DFT results

When Li2PdP2O7 in Imma, No. 74 (evaluated at temperature T = 300 K) is calculated with r2SCAN, the frequency at 50% cumulative lattice thermal conductivity for 100 nm grains is 63 cm-1 and the frequency at 90% cumulative lattice thermal conductivity for 100 nm grains is 221 cm-1.